Calculated properties

Within PBEsol, MoPd2 (Immm) is found to have a density of states within about 0.2 eV of the Fermi level of 0.676 states/eV per atom and a mean Fermi velocity of 4.617 10⁵ m/s.

Within PET-MAD-S 1.6 (machine-learned potential), Sc₆Si₂Te₃Se (C2, monoclinic) is found to have a formation energy of -1.28 eV per atom.

La₃SnO (Pm3̄m, cubic) was studied in SevenNet-l3i5 (machine-learned potential), where its longitudinal speed of sound in a polycrystal equals 3.447 km/s, its transverse speed of sound in a polycrystal equals 1.535 km/s and its elastic Debye temperature equals 174.0 K.

Ge₅C₃ (Cm, monoclinic) was studied in v2-sregTM, where its density of states within about 0.2 eV of the Fermi level equals 0.107 states/eV per atom.

SrGaTaO5 (C2/c) was studied in LDA (remark: doubtful: it includes the strain energy of another functional's geometry), where its formation energy equals -3.12 eV per atom.

Within PBEsol, Ba₄Se₂BrCl₃ (Cm, monoclinic) is found to have a lowest optical phonon at the zone centre (negative if imaginary) of 47.32 cm⁻¹, a mean electronic relative permittivity of 4.002 and a long-wavelength refractive index (mean over directions) of 2.001.

Zr₃Cd (Pm3̄m, cubic) was studied in MS2, where its volume equals 21.7 Å³ per atom.

CsRbSbF₅ (Amm2, orthorhombic) (+1.6% biaxial strain in the (100) plane, other dimensions held) was studied in r2SCAN, where its static dielectric constant equals 7.6.

VIrGe (F4̄3m, cubic) (on the lattice of VCoGe) was studied in HSE06, where its calculated band gap equals 1.08 eV.

Al4PAs2Sb (P-42m) (-1.2% uniaxial strain along [110]) was studied in GFN1-xTB (tight binding), where its volume equals 22.3 Å³ per atom.

HfW₂NbSi₄ (Pm, monoclinic) was studied in r²SCAN+SOC, where its formation energy equals -0.34 eV per atom.

HfTiSe₃Te (P3m1, trigonal) was studied in r²SCAN+D3(BJ), where its volume equals 24.7 Å³ per atom.